{"formula": "ordered In0.5Al0.5Se0.5S0.5", "sg": "No. 62", "xc": "HSE12", "remark": "doubtful: it includes the strain energy of another functional's geometry", "mixing enthalpy with respect to Pnma InAlS2 and Pnma InAlSe2 [meV atom⁻¹]": -15.88}
{"formula": "In4Al4Se3S5", "sg": "Pm", "xc": "HSE06 hybrid DFT", "remark": "doubtful: it includes the strain energy of another functional's geometry", "mixing enthalpy with respect to Pnma InAlS2 and Pnma InAlSe2 [meV atom⁻¹]": 11.79}